{"formula": "Si (silicon)", "case": "defect pair of a substitutional Pd impurity and a H interstitial defect (Pd_Si–H_i), net magnetization 1 μB (q = 0), 0 μB (q = -1)", "xc": "HISS", "remark": "the spin is unsure; a lower electronic state was found; such values missed their lab check", "Eem for electron capture at q = 0 (vertical, if radiative) [eV]": 0.19, "E_abs for electron photoemission to the conduction band from q = -1 (vertical) [eV]": 0.62, "Eem^vert (h⁺ capture, initial q = -1) [eV]": 0.80, "vertical valence-band-to-defect transition energy, initial charge 0 [eV]": 1.23}
{"formula": "4H-silicon carbide", "case": "Ir at the Si position (Ir_Si), Si(h) site, total magnetization 1 μ_B (q = 0) and 2 μ_B (q = -1)", "xc": "HSE", "remark": "such energies were too low in their lab check", "Eem for electron capture at q = 0 (vertical, if radiative) [eV]": 0.54, "E_abs for electron photoemission to the conduction band from q = -1 (vertical) [eV]": 1.13, "Eem^vert (h⁺ capture, initial q = -1) [eV]": 2.01, "vertical valence-band-to-defect transition energy, initial charge 0 [eV]": 2.60}